Calculations on monoclinic Be3 Cs2 Se3 Te1 in Cc, monoclinic with HSEsol yield a total magnetic moment per atom of 0.00 Bohr magnetons per atom.
With PBE, we obtain for tetragonal Ca1 Cu2 O4 Sr1 in I-42m, tetragonal a total magnetic moment per atom of 0.00 Bohr magnetons per atom.